A neutral P-on-Al antisite in zinc-blende AlP (space group F-43m) (54-atom cell) was studied in DFT (PBEsol), where its mean radial displacement of the defect's first coordination shell (positive outward) equals -0.036 Å and its maximum change in position of a host atom equals 0.036 Å. Within DFT (PBEsol), Zr4Al2CN (space group P-3m1) is found to have a density of states within about 0.4 eV of the Fermi energy of 0.376 states/eV per atom. A (110) slab of beta-SrSi2 (film thickness 4.7 Å) was studied in DFT (PBE), where its E_vac − E_F equals 2.95 eV. Within DFT-LDA, the (001) surface of TiB (space group Pnma) (9.0 Å film) is found to have an average nearest-neighbor distance of 1.996 Å, a slab thickness d between the centres of the outermost atoms of 7.889 Å and a minimum nearest-neighbour distance of 1.722 Å. An As-on-Te substitution (next to 2 Hg and 2 Zn) in ordered Cd0.25Hg0.5Zn0.25Te (space group Pmm2) (As doping level: 6.25%) was studied in DFT (PBE), where its a-axis length equals 4.570 Å, its b lattice parameter equals 9.175 Å, its cell parameter along the c axis equals 6.503 Å, its doped-site bond distance d_avg, averaged over the 4 nearest neighbours equals 2.542 Å and its change in average atomic volume equals -1.939 %. Within DFT (PBEsol), Ga3PAs2 (space group Imm2) is found to have an enthalpy of formation of -0.34 eV per atom. A (11-20) slab of ordered Mg0.5Cd0.5S0.5Te0.5 (space group R3m) (film thickness 4.3 Å) was studied in DFT-LDA, where its theoretical electronic band gap equals 2.69 eV. A nanosheet of As2SSe2 was studied in DFT (PBE) (remark: doubtful), where its electron affinity (EA) equals 4.19 eV. Within MACE-MPA-0 (machine-learned potential), B substituting for Si in SiCO4 (space group C2221) (1 in 4) is found to have a substitutional energy of 2.64 eV. Within HSE06 hybrid DFT, a neutral vacant O site (3-fold site) in ordered Sn0.5Si0.5O2 (space group Cmmm) (24-atom supercell) is found to have a theoretical largest spacing between adjacent energy levels near the Fermi level of 3.276 eV and a theoretical E_LUMO − E_HOMO of 3.276 eV. TiVSi4 (space group F222) was studied in PET-OMAD-S (machine-learned potential), where its atomic volume equals 13.1 Å³/atom. N substituting for O (site 2 of 6) in Hf3ZrO8 (space group Pmm2) (1 in 16) was studied in DFT (PBEsol), where its total magnetization of the cell equals 1 μ_B and its max. atomic spin moment m_s equals 0.492 μ_B. Within PBE+D3(BJ), a Br-on-Se substitution (site 1 of 3) in ordered WS0.5Se1.5 (space group P3m1) (1-in-12 replacement) (remark: doubtful) is found to have a cell parameter along the c axis of 12.63 Å, a doped-site bond distance d_avg, averaged over the 3 nearest neighbours of 2.611 Å and a change in average atomic volume of -0.535 %. Within r2SCAN meta-GGA, Cs3Sr2PbCl9 (space group P-3m1) (remark: doubtful: the cell and its end members may not have kept one structure) is found to have a mixing energy relative to CsPbCl3 and CsSrCl3 in the Pm-3m structure of 4.464 meV/atom. CdBrCl (space group Pmm2) was studied in GW (G0W0 from LDA), where its theoretical electronic band gap equals 4.33 eV. A neutral Ge-on-S antisite in a sheet of GeS (32-atom cell) was studied in r2SCAN meta-GGA, where its ionisation energy equals 5.24 eV. SnGe2 (space group P-3m1) was studied in DFT (PBEsol), where its a-axis length equals 4.223 Å and its cell parameter along the c axis equals 10.36 Å. Fe2CoPt2Mn3 (space group C2/m) was studied in RPBE (remark: doubtful: it includes the strain energy of another functional's geometry), where its enthalpy of formation equals -0.01 eV per atom. Sc3InN4 (space group P4/mmm) was studied in HSE06 hybrid DFT, where its theoretical largest spacing between adjacent energy levels near the Fermi level equals 1.398 eV and its theoretical E_LUMO − E_HOMO equals 1.398 eV. Within DFT-LDA, a P-on-N substitution (site 1 of 4) in Ga2InN3 (space group R3) (1-in-12 replacement) is found to have a theoretical largest spacing between adjacent energy levels near the Fermi level of 0.801 eV and a theoretical E_LUMO − E_HOMO of 0.801 eV. Within MACE-MPA-0 (machine-learned potential), Ga5P4As (space group Imm2) is found to have a bulk elastic modulus of 79 GPa. Within r2SCAN meta-GGA, Mn2FeCo2Ni7 (space group Pm) is found to have a mean bond length at the Mn site for 12-fold coordination of 2.516 Å and a mean bond length at the Fe site for 12-fold coordination of 2.494 Å. Within DFT-LDA, a nanosheet of MoSSe (space group P63mc) (3-layer) (remark: doubtful) is found to have an electron affinity (EA) of 3.70 eV. Within HSE06 hybrid DFT, a (11-20) slab of ordered SnS0.5Se0.5 (space group R-3m) (film thickness 8.4 Å) is found to have an electron affinity (EA) of 3.56 eV.